Formula	System	Functional	Remark	Local density of states at the Fermi energy in cation plane 7 [per eV per cation]	Local density of states at the Fermi energy in cation plane 8 [per eV per cation]
wurtzite Al$_{0.67}$Sc$_{0.33}$N(0001) film sandwiched between Ti-terminated TiN(111) electrodes under short-circuit conditions	8 cation planes thick, ordered alloy with zigzag chains of the rarer cation, rock-salt TiN strained to fit the film, abrupt single-domain model, polarized from bottom to top, with one N vacancy in the layer of cation plane 4 from the bottom, one per 55 Å², neutral cell, planes counted from the interface that the polarization points away from	r2SCAN+rVV10	not checked against measurements; the electrode is strained by up to 5.6%	0.0052	0.017